Simulation summary

r²SCAN predicts that ordered Hf2.5Ti0.5MoN2 (space group C2, no. 5) has an average distance from Ti to its 3 nearest neighbors of 2.116 Å and an average distance from Hf to its 3 nearest neighbors of 2.184 Å.